DFT results

Calculations on gaseous InCl(OCH2CF3) (name: chloro(2,2,2-trifluoroethoxo)indium) with ωB97M-V//ωB97X-D3(BJ) (remark: not checked against measurements) yield an adiabatic ionization energy (AIE) of 7.66 eV.

Calculations on gaseous AsH2(OtBu) (name: (tert-butoxy)arsine) with B2GP-PLYP-D3(BJ)//ωB97X-D3(BJ) (remark: not checked against measurements; the ion is at best metastable) yield an adiabatic ionization energy (AIE) of 8.63 eV, an AEA of -0.30 eV and an anion vertical detachment energy of 1.11 eV.